Simulation summary

At the r2SCAN+rVV10 level, the band of the Si-O stretch of O bonded to Mo and Si (the lower in wavenumber of 2 such; one mode per cell) at the reacting site before the step O-H* + (O)2MoCl3* → (O)3MoCl2* + HCl (earlier: MoCl5 binds at O-H and loses Cl as HCl, then the grafted group loses Cl as HCl to another O-H) on amorphous SiO2 with 4.1 OH per nm² (1.5 nm² cell) (remark: such values missed their lab check in r2SCAN+rVV10; one small patch, and a learned potential made the glass; noisy force constants; less sure, as it couples to atoms that were held) shows a ν̃_harm of 835 cm^-1 and a ν̃_harm with H replaced by ²H of 846 cm^-1.